Computed values

When fcc Rh Σ9 (114)[1-10] symmetrical tilt grain boundary with S impurity (area per solute atom of 1.23 nm²) is calculated with DFT-r2SCAN (remark: not checked against measurements; the host has moments that may be an artifact; the fracture surfaces are metastable), the free-surface segregation energy from a substitutional site in bulk Rh (negative if bound) (solute at its most stable site on either fracture surface) is -4.07 eV.